[DD-PBE0 on HSE06 geometries] diamond cubic Si (space group No. 227), nearest-neighbor Ga_Si–Fe_i pair, charge +1, spin 2, about Cs symmetry, nucleus: Si with 4 Si at 2.35 to 2.42 Å and 1 Fe at 2.46 Å, 2.46 Å from the atom with the most spin, mean of 2 alike: spin-up minus spin-down electron count in the atom's Voronoi cell = 0.062 electrons